Simulation summary

compound & symmetry & functional & remark & formation energy per atom [eV atom⁻¹] \\
\hline
CuAgGaBO$_{4}$ & I-4 & MS1 & - & -1.3 \\
MnCo$_{2}$Al$_{4}$ & R-3m & hybrid DFT (HSE06) & not the ground state & -0.3 \\
HgZn$_{7}$S$_{6}$Te$_{2}$ & P3m1 & r²SCAN+SOC & doubtful: it includes the strain energy of another functional's geometry & -0.7 \\
BiNbO$_{4}$ & Cm & MACE-MPA-0 (machine-learned potential) & - & -2.2 \\
WNbRuNi & Pmmm & DFT (r2SCAN) & - & -0.1 \\
Cd3Cu & P4/mmm & hybrid DFT (HSE06) & doubtful: it includes the strain energy of another functional's geometry & 0.0 \\
Ag$_{2}$InGaO$_{4}$ & P-6m2 & DFT (r2SCAN) & - & -1.3 \\
MnCo4Pd & P2/m & DFT (r2SCAN) & - & 0.0 \\